Relaxed structures from a DFT study of an ordered alloy with Sn on 1 of 8 Ga sites in GaAs (F-43m); neutral Ga7SnAs8 cell of symmetry F-43m, in tension along [111]

They can include metastable forms, forms that only their symmetry keeps from distorting, and reference structures, such as a clean host or a free molecule. Many lattices were held, and may come from another functional.

The crystal with its guest (Ga7SnAs8), relaxed in r2SCAN with the lattice free:
{"group": "R3m", "cell": {"a": 8.151, "c": 19.967}, "sites": [["As", "3a", 0, 0, 0.3754], ["As", "3a", 0, 0, 0.8679], ["As", "9b", 0.0187, 0.5094, 0.3773], ["As", "9b", 0.1672, 0.3344, 0.2082], ["Ga", "3a", 0, 0, 0.5], ["Ga", "9b", 0.0035, 0.5017, 0.9991], ["Ga", "9b", 0.1684, 0.3368, 0.8342], ["Sn", "3a", 0, 0, 0]]}

The crystal with its guest (Ga7SnAs8), relaxed in r2SCAN with its tensile strain held at 1% and its other strains free:
{"group": "R3m", "cell": {"a": 8.126, "c": 20.167}, "sites": [["As", "3a", 0, 0, 0.1323], ["As", "3a", 0, 0, 0.6241], ["As", "9b", 0.0012, 0.5006, 0.1246], ["As", "9b", 0.1755, 0.3511, 0.9556], ["Ga", "3a", 0, 0, 0.5002], ["Ga", "9b", 0.0041, 0.5021, 0.4995], ["Ga", "9b", 0.1684, 0.3369, 0.3343], ["Sn", "3a", 0, 0, 0.0011]]}

The crystal with its guest (Ga7SnAs8), relaxed in r2SCAN with its tensile strain held at 2.5% and its other strains free:
{"group": "R3m", "cell": {"a": 8.096, "c": 20.466}, "sites": [["As", "3a", 0, 0, 0.3764], ["As", "3a", 0, 0, 0.8672], ["As", "9b", 0.0161, 0.5081, 0.3781], ["As", "9b", 0.1673, 0.3346, 0.2093], ["Ga", "3a", 0, 0, 0.4997], ["Ga", "9b", 0.0035, 0.5018, 0.999], ["Ga", "9b", 0.1692, 0.3383, 0.8334], ["Sn", "3a", 0, 0, 0.9973]]}

The crystal with its guest (Ga7SnAs8), relaxed in r2SCAN with its tensile strain held at 5% and its other strains free:
{"group": "R3m", "cell": {"a": 8.053, "c": 20.965}, "sites": [["As", "3a", 0, 0, 0.3768], ["As", "3a", 0, 0, 0.8674], ["As", "9b", 0.0147, 0.5074, 0.3786], ["As", "9b", 0.1673, 0.3346, 0.2098], ["Ga", "3a", 0, 0, 0.4994], ["Ga", "9b", 0.0034, 0.5017, 0.9987], ["Ga", "9b", 0.1694, 0.3388, 0.8328], ["Sn", "3a", 0, 0, 0.9962]]}

The crystal with its guest (Ga7SnAs8), relaxed in r2SCAN with its tensile strain held at 7.5% and its other strains free:
{"group": "R3m", "cell": {"a": 8.022, "c": 21.464}, "sites": [["As", "3a", 0, 0, 0.377], ["As", "3a", 0, 0, 0.8677], ["As", "9b", 0.0138, 0.5069, 0.3789], ["As", "9b", 0.1673, 0.3345, 0.21], ["Ga", "3a", 0, 0, 0.4992], ["Ga", "9b", 0.0033, 0.5016, 0.9987], ["Ga", "9b", 0.1694, 0.3388, 0.8326], ["Sn", "3a", 0, 0, 0.9957]]}

The crystal with its guest (Ga7SnAs8), relaxed in r2SCAN with its tensile strain held at 10% and its other strains free:
{"group": "R3m", "cell": {"a": 7.997, "c": 21.964}, "sites": [["As", "3a", 0, 0, 0.132], ["As", "3a", 0, 0, 0.6231], ["As", "9b", 0.0012, 0.5006, 0.1234], ["As", "9b", 0.1732, 0.3465, 0.9544], ["Ga", "3a", 0, 0, 0.5007], ["Ga", "9b", 0.0053, 0.5026, 0.5008], ["Ga", "9b", 0.1682, 0.3365, 0.3346], ["Sn", "3a", 0, 0, 0.0046]]}

The crystal with its guest (Ga7SnAs8), relaxed in r2SCAN with its tensile strain held at 12.5% and its other strains free:
{"group": "R3m", "cell": {"a": 7.976, "c": 22.463}, "sites": [["As", "3a", 0, 0, 0.1321], ["As", "3a", 0, 0, 0.6234], ["As", "9b", 0.001, 0.5005, 0.1235], ["As", "9b", 0.1728, 0.3457, 0.9547], ["Ga", "3a", 0, 0, 0.5001], ["Ga", "9b", 0.0054, 0.5027, 0.5006], ["Ga", "9b", 0.1682, 0.3363, 0.3342], ["Sn", "3a", 0, 0, 0.0052]]}

The crystal with its guest (Ga7SnAs8), relaxed in r2SCAN with its tensile strain held at 15% and its other strains free:
{"group": "R3m", "cell": {"a": 7.962, "c": 22.962}, "sites": [["As", "3a", 0, 0, 0.376], ["As", "3a", 0, 0, 0.8674], ["As", "9b", 0.011, 0.5055, 0.3782], ["As", "9b", 0.1669, 0.3339, 0.2095], ["Ga", "3a", 0, 0, 0.501], ["Ga", "9b", 0.0025, 0.5013, 0.9999], ["Ga", "9b", 0.1695, 0.339, 0.833], ["Sn", "3a", 0, 0, 0.9941]]}

The crystal with its guest (Ga7SnAs8), relaxed in r2SCAN with its tensile strain held at 17.5% and its other strains free:
{"group": "R3m", "cell": {"a": 7.955, "c": 23.461}, "sites": [["As", "3a", 0, 0, 0.1336], ["As", "3a", 0, 0, 0.6249], ["As", "9b", 0.1667, 0.3334, 0.4579], ["As", "9b", 0.1713, 0.3426, 0.9558], ["Ga", "3a", 0, 0, 0.4973], ["Ga", "9b", 0.0061, 0.5031, 0.5], ["Ga", "9b", 0.1676, 0.3352, 0.3321], ["Sn", "3a", 0, 0, 0.007]]}

The crystal with its guest (Ga7SnAs8), relaxed in r2SCAN with its tensile strain held at 20% and its other strains free:
{"group": "R3m", "cell": {"a": 7.952, "c": 23.96}, "sites": [["As", "3a", 0, 0, 0.1388], ["As", "3a", 0, 0, 0.6258], ["As", "9b", 0.1684, 0.3368, 0.9548], ["As", "9b", 0.169, 0.338, 0.4608], ["Ga", "3a", 0, 0, 0.4911], ["Ga", "9b", 0.006, 0.503, 0.5027], ["Ga", "9b", 0.1668, 0.3336, 0.3264], ["Sn", "3a", 0, 0, 0.0099]]}

The crystal with its guest (Ga7SnAs8), relaxed in r2SCAN with its tensile strain held at 18.75% and its other strains free:
{"group": "R3m", "cell": {"a": 7.956, "c": 23.711}, "sites": [["As", "3a", 0, 0, 0.1349], ["As", "3a", 0, 0, 0.6256], ["As", "9b", 0.1675, 0.3351, 0.4589], ["As", "9b", 0.1702, 0.3404, 0.9559], ["Ga", "3a", 0, 0, 0.4948], ["Ga", "9b", 0.0058, 0.5029, 0.5005], ["Ga", "9b", 0.1673, 0.3345, 0.3303], ["Sn", "3a", 0, 0, 0.0081]]}

The crystal with its guest (Ga7SnAs8), relaxed in r2SCAN with its tensile strain held at 18.12% and its other strains free:
{"group": "R3m", "cell": {"a": 7.955, "c": 23.585}, "sites": [["As", "3a", 0, 0, 0.134], ["As", "3a", 0, 0, 0.6253], ["As", "9b", 0.167, 0.3339, 0.4583], ["As", "9b", 0.1709, 0.3419, 0.9559], ["Ga", "3a", 0, 0, 0.4964], ["Ga", "9b", 0.006, 0.503, 0.5], ["Ga", "9b", 0.1675, 0.3349, 0.3314], ["Sn", "3a", 0, 0, 0.0073]]}

The crystal with its guest (Ga7SnAs8), relaxed in r2SCAN with its tensile strain held at 16.44% and its other strains free:
{"group": "R3m", "cell": {"a": 7.957, "c": 23.249}, "sites": [["As", "3a", 0, 0, 0.1332], ["As", "3a", 0, 0, 0.6244], ["As", "9b", 0.1667, 0.3335, 0.4577], ["As", "9b", 0.1715, 0.3431, 0.9555], ["Ga", "3a", 0, 0, 0.4976], ["Ga", "9b", 0.0059, 0.5029, 0.5003], ["Ga", "9b", 0.1678, 0.3356, 0.3325], ["Sn", "3a", 0, 0, 0.0068]]}

The crystal with its guest (Ga7SnAs8), relaxed in PBEsol with the lattice free:
{"group": "F-43m", "cell": {"a": 11.5}, "sites": [["As", "16e", 0.1178, 0.1178, 0.1178], ["As", "16e", 0.1255, 0.1255, 0.6255], ["Ga", "4d", 0.25, 0.25, 0.75], ["Ga", "24f", 0, 0, 0.253], ["Sn", "4c", 0.25, 0.25, 0.25]]}

The crystal with its guest (Ga7SnAs8), relaxed in PBEsol with its tensile strain held at 1% and its other strains free:
{"group": "R3m", "cell": {"a": 8.106, "c": 20.118}, "sites": [["As", "3a", 0, 0, 0.1323], ["As", "3a", 0, 0, 0.6241], ["As", "9b", 0.0015, 0.5007, 0.1246], ["As", "9b", 0.1758, 0.3516, 0.9555], ["Ga", "3a", 0, 0, 0.5003], ["Ga", "9b", 0.0045, 0.5022, 0.4994], ["Ga", "9b", 0.1686, 0.3373, 0.3345], ["Sn", "3a", 0, 0, 0.001]]}

The crystal with its guest (Ga7SnAs8), relaxed in PBEsol with its tensile strain held at 2.5% and its other strains free:
{"group": "R3m", "cell": {"a": 8.076, "c": 20.417}, "sites": [["As", "3a", 0, 0, 0.1326], ["As", "3a", 0, 0, 0.6236], ["As", "9b", 0.0015, 0.5007, 0.124], ["As", "9b", 0.175, 0.35, 0.9552], ["Ga", "3a", 0, 0, 0.5005], ["Ga", "9b", 0.0054, 0.5027, 0.4999], ["Ga", "9b", 0.1686, 0.3372, 0.3345], ["Sn", "3a", 0, 0, 0.0025]]}

The crystal with its guest (Ga7SnAs8), relaxed in PBEsol with its tensile strain held at 5% and its other strains free:
{"group": "R3m", "cell": {"a": 8.031, "c": 20.915}, "sites": [["As", "3a", 0, 0, 0.3769], ["As", "3a", 0, 0, 0.8675], ["As", "9b", 0.0154, 0.5077, 0.3787], ["As", "9b", 0.1674, 0.3349, 0.21], ["Ga", "3a", 0, 0, 0.4992], ["Ga", "9b", 0.0037, 0.5019, 0.9985], ["Ga", "9b", 0.1697, 0.3395, 0.8329], ["Sn", "3a", 0, 0, 0.9962]]}

The crystal with its guest (Ga7SnAs8), relaxed in PBEsol with its tensile strain held at 7.5% and its other strains free:
{"group": "R3m", "cell": {"a": 8.0, "c": 21.413}, "sites": [["As", "3a", 0, 0, 0.1319], ["As", "3a", 0, 0, 0.623], ["As", "9b", 0.0015, 0.5008, 0.1231], ["As", "9b", 0.174, 0.348, 0.9543], ["Ga", "3a", 0, 0, 0.5011], ["Ga", "9b", 0.0062, 0.5031, 0.5008], ["Ga", "9b", 0.1685, 0.3369, 0.335], ["Sn", "3a", 0, 0, 0.0043]]}

The crystal with its guest (Ga7SnAs8), relaxed in PBEsol with its tensile strain held at 10% and its other strains free:
{"group": "R3m", "cell": {"a": 7.973, "c": 21.911}, "sites": [["As", "3a", 0, 0, 0.3771], ["As", "3a", 0, 0, 0.8682], ["As", "9b", 0.0139, 0.507, 0.3791], ["As", "9b", 0.1674, 0.3348, 0.2103], ["Ga", "3a", 0, 0, 0.499], ["Ga", "9b", 0.0035, 0.5018, 0.9983], ["Ga", "9b", 0.1697, 0.3394, 0.8324], ["Sn", "3a", 0, 0, 0.9953]]}

The crystal with its guest (Ga7SnAs8), relaxed in PBEsol with its tensile strain held at 12.5% and its other strains free:
{"group": "R3m", "cell": {"a": 7.951, "c": 22.409}, "sites": [["As", "3a", 0, 0, 0.3769], ["As", "3a", 0, 0, 0.8684], ["As", "9b", 0.0132, 0.5066, 0.379], ["As", "9b", 0.1673, 0.3346, 0.2101], ["Ga", "3a", 0, 0, 0.4993], ["Ga", "9b", 0.0033, 0.5016, 0.9985], ["Ga", "9b", 0.1696, 0.3393, 0.8325], ["Sn", "3a", 0, 0, 0.995]]}

The crystal with its guest (Ga7SnAs8), relaxed in PBEsol with its tensile strain held at 15% and its other strains free:
{"group": "R3m", "cell": {"a": 7.936, "c": 22.907}, "sites": [["As", "3a", 0, 0, 0.3764], ["As", "3a", 0, 0, 0.8681], ["As", "9b", 0.0122, 0.5061, 0.3785], ["As", "9b", 0.1672, 0.3344, 0.2099], ["Ga", "3a", 0, 0, 0.5001], ["Ga", "9b", 0.003, 0.5015, 0.9992], ["Ga", "9b", 0.1698, 0.3395, 0.8328], ["Sn", "3a", 0, 0, 0.9943]]}

The crystal with its guest (Ga7SnAs8), relaxed in PBEsol with its tensile strain held at 20% and its other strains free:
{"group": "R3m", "cell": {"a": 7.925, "c": 23.903}, "sites": [["As", "3a", 0, 0, 0.1338], ["As", "3a", 0, 0, 0.6255], ["As", "9b", 0.1675, 0.3351, 0.4583], ["As", "9b", 0.1705, 0.3409, 0.9562], ["Ga", "3a", 0, 0, 0.4947], ["Ga", "9b", 0.006, 0.503, 0.5002], ["Ga", "9b", 0.1676, 0.3352, 0.3311], ["Sn", "3a", 0, 0, 0.0084]]}

The crystal with its guest (Ga7SnAs8), relaxed in PBEsol with its tensile strain held at 18.75% and its other strains free:
{"group": "R3m", "cell": {"a": 7.928, "c": 23.654}, "sites": [["As", "3a", 0, 0, 0.133], ["As", "3a", 0, 0, 0.625], ["As", "9b", 0.0003, 0.5001, 0.1243], ["As", "9b", 0.1715, 0.3429, 0.9559], ["Ga", "3a", 0, 0, 0.4975], ["Ga", "9b", 0.0066, 0.5033, 0.4998], ["Ga", "9b", 0.1676, 0.3353, 0.3324], ["Sn", "3a", 0, 0, 0.0072]]}

The crystal with its guest (Ga7SnAs8), relaxed in PBEsol with its tensile strain held at 17.5% and its other strains free:
{"group": "R3m", "cell": {"a": 7.928, "c": 23.405}, "sites": [["As", "3a", 0, 0, 0.3755], ["As", "3a", 0, 0, 0.8676], ["As", "9b", 0.0105, 0.5052, 0.3778], ["As", "9b", 0.1668, 0.3336, 0.2094], ["Ga", "3a", 0, 0, 0.5019], ["Ga", "9b", 0.0023, 0.5012, 0.0002], ["Ga", "9b", 0.1698, 0.3396, 0.8332], ["Sn", "3a", 0, 0, 0.9933]]}

The crystal with its guest (Ga7SnAs8), relaxed in RPBE with the lattice free:
{"group": "F-43m", "cell": {"a": 11.816}, "sites": [["As", "16e", 0.1245, 0.1245, 0.6245], ["As", "16e", 0.1315, 0.1315, 0.1315], ["Ga", "4b", 0, 0, 0.5], ["Ga", "24g", 0.003, 0.25, 0.75], ["Sn", "4a", 0, 0, 0]]}

The crystal with its guest (Ga7SnAs8), relaxed in RPBE with its tensile strain held at 1% and its other strains free:
{"group": "R3m", "cell": {"a": 8.331, "c": 20.671}, "sites": [["As", "3a", 0, 0, 0.3758], ["As", "3a", 0, 0, 0.8685], ["As", "9b", 0.0167, 0.5084, 0.3775], ["As", "9b", 0.1674, 0.3347, 0.2086], ["Ga", "3a", 0, 0, 0.4997], ["Ga", "9b", 0.004, 0.502, 0.9989], ["Ga", "9b", 0.1688, 0.3377, 0.834], ["Sn", "3a", 0, 0, 0.9992]]}

The crystal with its guest (Ga7SnAs8), relaxed in RPBE with its tensile strain held at 2.5% and its other strains free:
{"group": "R3m", "cell": {"a": 8.303, "c": 20.978}, "sites": [["As", "3a", 0, 0, 0.1314], ["As", "3a", 0, 0, 0.6239], ["As", "9b", 0.0014, 0.5007, 0.1244], ["As", "9b", 0.1746, 0.3492, 0.9555], ["Ga", "3a", 0, 0, 0.5005], ["Ga", "9b", 0.0047, 0.5024, 0.4997], ["Ga", "9b", 0.1687, 0.3373, 0.3346], ["Sn", "3a", 0, 0, 0.0016]]}

The crystal with its guest (Ga7SnAs8), relaxed in RPBE with its tensile strain held at 5% and its other strains free:
{"group": "R3m", "cell": {"a": 8.26, "c": 21.49}, "sites": [["As", "3a", 0, 0, 0.1311], ["As", "3a", 0, 0, 0.6236], ["As", "9b", 0.0014, 0.5007, 0.1239], ["As", "9b", 0.1741, 0.3482, 0.955], ["Ga", "3a", 0, 0, 0.5009], ["Ga", "9b", 0.0051, 0.5025, 0.5001], ["Ga", "9b", 0.1686, 0.3373, 0.3349], ["Sn", "3a", 0, 0, 0.0026]]}

The crystal with its guest (Ga7SnAs8), relaxed in RPBE with its tensile strain held at 7.5% and its other strains free:
{"group": "R3m", "cell": {"a": 8.226, "c": 22.001}, "sites": [["As", "3a", 0, 0, 0.3765], ["As", "3a", 0, 0, 0.8691], ["As", "9b", 0.0142, 0.5071, 0.3784], ["As", "9b", 0.1674, 0.3348, 0.2096], ["Ga", "3a", 0, 0, 0.4991], ["Ga", "9b", 0.0037, 0.5019, 0.9984], ["Ga", "9b", 0.1692, 0.3385, 0.8331], ["Sn", "3a", 0, 0, 0.9968]]}

The crystal with its guest (Ga7SnAs8), relaxed in RPBE with its tensile strain held at 10% and its other strains free:
{"group": "R3m", "cell": {"a": 8.204, "c": 22.513}, "sites": [["As", "3a", 0, 0, 0.1308], ["As", "3a", 0, 0, 0.6237], ["As", "9b", 0.0013, 0.5007, 0.1237], ["As", "9b", 0.1733, 0.3466, 0.955], ["Ga", "3a", 0, 0, 0.5007], ["Ga", "9b", 0.0052, 0.5026, 0.5002], ["Ga", "9b", 0.1685, 0.337, 0.3347], ["Sn", "3a", 0, 0, 0.0038]]}

The crystal with its guest (Ga7SnAs8), relaxed in RPBE with its tensile strain held at 12.5% and its other strains free:
{"group": "R3m", "cell": {"a": 8.186, "c": 23.025}, "sites": [["As", "3a", 0, 0, 0.376], ["As", "3a", 0, 0, 0.869], ["As", "9b", 0.0123, 0.5062, 0.3779], ["As", "9b", 0.1672, 0.3344, 0.2094], ["Ga", "3a", 0, 0, 0.5001], ["Ga", "9b", 0.0034, 0.5017, 0.9991], ["Ga", "9b", 0.1694, 0.3387, 0.8334], ["Sn", "3a", 0, 0, 0.9956]]}

The crystal with its guest (Ga7SnAs8), relaxed in RPBE with its tensile strain held at 17.5% and its other strains free:
{"group": "R3m", "cell": {"a": 8.169, "c": 24.048}, "sites": [["As", "3a", 0, 0, 0.1327], ["As", "3a", 0, 0, 0.6259], ["As", "9b", 0.1668, 0.3335, 0.4585], ["As", "9b", 0.1711, 0.3423, 0.957], ["Ga", "3a", 0, 0, 0.4961], ["Ga", "9b", 0.0059, 0.5029, 0.4989], ["Ga", "9b", 0.1677, 0.3354, 0.3317], ["Sn", "3a", 0, 0, 0.0069]]}

The crystal with its guest (Ga7SnAs8), relaxed in RPBE with its tensile strain held at 16.25% and its other strains free:
{"group": "R3m", "cell": {"a": 8.171, "c": 23.792}, "sites": [["As", "3a", 0, 0, 0.3749], ["As", "3a", 0, 0, 0.8679], ["As", "9b", 0.0101, 0.5051, 0.3767], ["As", "9b", 0.1668, 0.3336, 0.2087], ["Ga", "3a", 0, 0, 0.5026], ["Ga", "9b", 0.0026, 0.5013, 0.0008], ["Ga", "9b", 0.1696, 0.3391, 0.834], ["Sn", "3a", 0, 0, 0.994]]}

The crystal with its guest (Ga7SnAs8), relaxed in RPBE with its tensile strain held at 15% and its other strains free:
{"group": "R3m", "cell": {"a": 8.172, "c": 23.536}, "sites": [["As", "3a", 0, 0, 0.1317], ["As", "3a", 0, 0, 0.6248], ["As", "9b", 0.0003, 0.5001, 0.1244], ["As", "9b", 0.1721, 0.3441, 0.9561], ["Ga", "3a", 0, 0, 0.498], ["Ga", "9b", 0.0055, 0.5028, 0.4997], ["Ga", "9b", 0.1681, 0.3362, 0.3332], ["Sn", "3a", 0, 0, 0.0056]]}
